{"formula": "TiAgAl2", "sg": "P4/mmm, #123", "xc": "PET-OMAD-S (machine-learned potential)", "E_form [eV atom⁻¹]": -0.32}